First-principles data

According to r²SCAN+rVV10, glassy Ge–Se–S (19 at.% Ge, 72 at.% Se and 9 at.% S) (remark: a learned potential made the glass; this method failed its lab check; its conductivities tend to be low) has an AF thermal conductivity at room temperature of 0.134 W m⁻¹ K⁻¹ and a thermal diffusivity at room temperature of 0.106 mm²/s. At the r²SCAN+rVV10 level, glassy Si–Te (48 at.% Si and 52 at.% Te) (remark: a learned potential made the glass; this method failed its lab check; its conductivities tend to be low) shows an AF thermal conductivity at room temperature of 0.142 W m⁻¹ K⁻¹ and a thermal diffusivity at room temperature of 0.123 mm²/s. At the r²SCAN+rVV10 level, amorphous Hf70Sc18Al12 oxynitride with 50% N (remark: a learned potential made the glass; this method failed its lab check; its conductivities tend to be low) shows an AF thermal conductivity at room temperature of 0.803 W m⁻¹ K⁻¹ and a thermal diffusivity at room temperature of 0.327 mm²/s. According to r²SCAN+rVV10, amorphous Si74Al26 oxynitride with 8% N (remark: a learned potential made the glass; this method failed its lab check; its conductivities tend to be low) has an AF thermal conductivity at room temperature of 0.931 W m⁻¹ K⁻¹ and a thermal diffusivity at room temperature of 0.523 mm²/s. According to r²SCAN+rVV10, glassy LaScO (atomic ratio La:Sc:O = 20:20:60) (remark: a learned potential made the glass; this method failed its lab check; its conductivities tend to be low) has an AF thermal conductivity at room temperature of 0.843 W m⁻¹ K⁻¹ and a thermal diffusivity at room temperature of 0.365 mm²/s. At the r²SCAN+rVV10 level, glassy (Zr0.54Hf0.46)O2 (remark: a learned potential made the glass; this method failed its lab check; its conductivities tend to be low) shows an AF thermal conductivity at room temperature of 0.879 W m⁻¹ K⁻¹ and a thermal diffusivity at room temperature of 0.354 mm²/s. At the r²SCAN+rVV10 level, glassy Si–S (24 at.% Si and 76 at.% S) (remark: a learned potential made the glass; this method failed its lab check; its conductivities tend to be low) shows an AF thermal conductivity at room temperature of 0.200 W m⁻¹ K⁻¹ and a thermal diffusivity at room temperature of 0.161 mm²/s. At the r²SCAN+rVV10 level, amorphous Ge30Se61Te9 (remark: a learned potential made the glass; this method failed its lab check; its conductivities tend to be low) shows an AF thermal conductivity at room temperature of 0.143 W m⁻¹ K⁻¹ and a thermal diffusivity at room temperature of 0.114 mm²/s. According to r²SCAN+rVV10, amorphous Ta50Bi26Nb24 oxide (remark: a learned potential made the glass; this method failed its lab check; its conductivities tend to be low) has an AF thermal conductivity at room temperature of 0.605 W m⁻¹ K⁻¹ and a thermal diffusivity at room temperature of 0.286 mm²/s. According to r²SCAN+rVV10, glassy AlSiTaOx (Al:Si:Ta = 61:26:13) (remark: a learned potential made the glass; this method failed its lab check; its conductivities tend to be low) has an AF thermal conductivity at room temperature of 0.996 W m⁻¹ K⁻¹ and a thermal diffusivity at room temperature of 0.447 mm²/s. According to r²SCAN+rVV10, glassy As–Te–Se (32 at.% As, 42 at.% Te and 26 at.% Se) (remark: a learned potential made the glass; this method failed its lab check; its conductivities tend to be low) has an AF thermal conductivity at room temperature of 0.131 W m⁻¹ K⁻¹ and a thermal diffusivity at room temperature of 0.105 mm²/s. According to r²SCAN+rVV10, glassy Sb–Te–Se (35 at.% Sb, 30 at.% Te and 35 at.% Se) (remark: a learned potential made the glass; this method failed its lab check; its conductivities tend to be low) has an AF thermal conductivity at room temperature of 0.162 W m⁻¹ K⁻¹ and a thermal diffusivity at room temperature of 0.132 mm²/s. According to r²SCAN+rVV10, glassy As–Se (5 at.% As and 95 at.% Se) (remark: a learned potential made the glass; this method failed its lab check; its conductivities tend to be low) has an AF thermal conductivity at room temperature of 0.134 W m⁻¹ K⁻¹ and a thermal diffusivity at room temperature of 0.105 mm²/s. According to r²SCAN+rVV10, amorphous Sn64In36 oxide (remark: a learned potential made the glass; this method failed its lab check; its conductivities tend to be low) has an AF thermal conductivity at room temperature of 0.782 W m⁻¹ K⁻¹ and a thermal diffusivity at room temperature of 0.322 mm²/s. At the r²SCAN+rVV10 level, glassy AlLiSiOx (Al:Li:Si = 48:35:17) (remark: a learned potential made the glass; this method failed its lab check; its conductivities tend to be low) shows an AF thermal conductivity at room temperature of 1.27 W m⁻¹ K⁻¹ and a thermal diffusivity at room temperature of 0.534 mm²/s. At the r²SCAN+rVV10 level, glassy tin indium gallium oxide (Sn0.59In0.27Ga0.14O1.795) (remark: a learned potential made the glass; this method failed its lab check; its conductivities tend to be low) shows an AF thermal conductivity at room temperature of 0.809 W m⁻¹ K⁻¹ and a thermal diffusivity at room temperature of 0.324 mm²/s. According to r²SCAN+rVV10, glassy Si–Te–S (11 at.% Si, 57 at.% Te and 32 at.% S) (remark: a learned potential made the glass; the alloy has partly unmixed; this method failed its lab check; its conductivities tend to be low) has an AF thermal conductivity at room temperature of 0.144 W m⁻¹ K⁻¹ and a thermal diffusivity at room temperature of 0.122 mm²/s. At the r²SCAN+rVV10 level, glassy BGeSiOx (B:Ge:Si = 44:36:20) (remark: a learned potential made the glass; this method failed its lab check; its conductivities tend to be low) shows an AF thermal conductivity at room temperature of 0.499 W m⁻¹ K⁻¹ and a thermal diffusivity at room temperature of 0.293 mm²/s. At the r²SCAN+rVV10 level, amorphous Ca40Al38Si22 oxide (remark: a learned potential made the glass; this method failed its lab check; its conductivities tend to be low) shows an AF thermal conductivity at room temperature of 0.952 W m⁻¹ K⁻¹ and a thermal diffusivity at room temperature of 0.443 mm²/s. At the r²SCAN+rVV10 level, glassy Zn-Sn-O (cation ratio Zn:Sn = 80:20) (remark: a learned potential made the glass; this method failed its lab check; its conductivities tend to be low) shows an AF thermal conductivity at room temperature of 0.782 W m⁻¹ K⁻¹ and a thermal diffusivity at room temperature of 0.291 mm²/s. According to r²SCAN+rVV10, glassy Si-Mg-O-N (cation ratio Si:Mg = 81:19, N/(N+O) = 0.09) (remark: a learned potential made the glass; this method failed its lab check; its conductivities tend to be low) has an AF thermal conductivity at room temperature of 1.02 W m⁻¹ K⁻¹ and a thermal diffusivity at room temperature of 0.527 mm²/s. According to r²SCAN+rVV10, glassy HfAlOx (Hf:Al = 57:43) (remark: a learned potential made the glass; this method failed its lab check; its conductivities tend to be low) has an AF thermal conductivity at room temperature of 0.880 W m⁻¹ K⁻¹ and a thermal diffusivity at room temperature of 0.341 mm²/s. According to r²SCAN+rVV10, glassy HfAlSiOx (Hf:Al:Si = 36:33:31) (remark: a learned potential made the glass; this method failed its lab check; its conductivities tend to be low) has an AF thermal conductivity at room temperature of 0.743 W m⁻¹ K⁻¹ and a thermal diffusivity at room temperature of 0.337 mm²/s. According to r²SCAN+rVV10, glassy SiBPOx (Si:B:P = 71:24:5) (remark: a learned potential made the glass; the cells have voids; this method failed its lab check; its conductivities tend to be low) has an AF thermal conductivity at room temperature of 0.798 W m⁻¹ K⁻¹ and a thermal diffusivity at room temperature of 0.499 mm²/s. At the r²SCAN+rVV10 level, amorphous Al52Si35Hf13 oxynitride with 50% N (remark: a learned potential made the glass; this method failed its lab check; its conductivities tend to be low) shows an AF thermal conductivity at room temperature of 1.10 W m⁻¹ K⁻¹ and a thermal diffusivity at room temperature of 0.479 mm²/s. According to r²SCAN+rVV10, amorphous ZnGa2O4 (remark: a learned potential made the glass; this method failed its lab check; its conductivities tend to be low) has an AF thermal conductivity at room temperature of 0.828 W m⁻¹ K⁻¹ and a thermal diffusivity at room temperature of 0.317 mm²/s. According to r²SCAN+rVV10, glassy SiN (atomic ratio Si:N = 62:38, mass density 2.305 g cm⁻³) (remark: a learned potential made the glass; this method failed its lab check; its conductivities tend to be low) has an AF thermal conductivity at room temperature of 0.817 W m⁻¹ K⁻¹ and a thermal diffusivity at room temperature of 0.491 mm²/s. According to r²SCAN+rVV10, glassy Sn-Zn-O (cation ratio Sn:Zn = 76:24) (remark: a learned potential made the glass; this method failed its lab check; its conductivities tend to be low) has an AF thermal conductivity at room temperature of 0.814 W m⁻¹ K⁻¹ and a thermal diffusivity at room temperature of 0.323 mm²/s. According to r²SCAN+rVV10, glassy AlSiHfMgOx (Al:Si:Hf:Mg = 33:31:24:12) (remark: a learned potential made the glass; this method failed its lab check; its conductivities tend to be low) has an AF thermal conductivity at room temperature of 0.852 W m⁻¹ K⁻¹ and a thermal diffusivity at room temperature of 0.374 mm²/s. According to r²SCAN+rVV10, glassy SiSrZrAlOx (Si:Sr:Zr:Al = 57:22:15:6) (remark: a learned potential made the glass; this method failed its lab check; its conductivities tend to be low) has an AF thermal conductivity at room temperature of 0.679 W m⁻¹ K⁻¹ and a thermal diffusivity at room temperature of 0.352 mm²/s. At the r²SCAN+rVV10 level, amorphous Sn67In24Zn9 oxide (remark: a learned potential made the glass; this method failed its lab check; its conductivities tend to be low) shows an AF thermal conductivity at room temperature of 0.796 W m⁻¹ K⁻¹ and a thermal diffusivity at room temperature of 0.320 mm²/s. According to r²SCAN+rVV10, glassy HfTaZrOx (Hf:Ta:Zr = 57:29:14) (remark: a learned potential made the glass; this method failed its lab check; its conductivities tend to be low) has an AF thermal conductivity at room temperature of 0.776 W m⁻¹ K⁻¹ and a thermal diffusivity at room temperature of 0.321 mm²/s.